C14H8N2Se3 (space group Pca21), at 4 GPa by r2SCAN+D3(BJ) => electron effective mass m* 2.33 m0